Calculated properties

[r²SCAN] Ta3Ru4Al [P4/mmm], (110) surface, 4.3 Å film: average nearest-neighbour interatomic distance = 2.551 Å, distance between the top and bottom atomic planes of the slab = 2.182 Å, minimum nearest-neighbour distance = 2.506 Å
[GGA-PBEsol] intermetallic ZrPdSn [Pnma], (001) surface, 11.8 Å thick film: average nearest-neighbour interatomic distance = 2.743 Å, distance between the top and bottom atomic planes of the slab = 10.62 Å, minimum nearest-neighbour distance = 2.584 Å
[r2SCAN+D3(BJ)] tantalum selenide Ta₇Se₁₂ [C2/m], two-dimensional structure, 2-layer: average nearest-neighbour interatomic distance = 2.572 Å, height difference Δz between the highest and lowest atoms = 22.78 Å, mean interlayer spacing ⟨d⟩ = 12.96 Å
[HSE] BaCa3Se4 [P4/mmm], (110) surface, 15.3 Å film: average nearest-neighbour interatomic distance = 2.964 Å, distance between the top and bottom atomic planes of the slab = 12.96 Å, minimum nearest-neighbour distance = 2.876 Å